Task: estimate the r²SCAN+rVV10 result for a vacuum-separated Hf0.5Zr0.5O2 (101) slab containing 4 cation planes and constructed from the tetragonal structure (space group P42/nmc) (orientation given in the axes of a 3.6 × 3.6 × 5.2 Å cell, Hf planes alternating with Zr planes, both faces clean) (remark: not checked against measurements; the k-mesh can miss a band edge).
Answer: χ (from bulk CBM, face with higher E_vac) 2.84 eV and bulk-referenced electron affinity (lower-vacuum-level side) 2.81 eV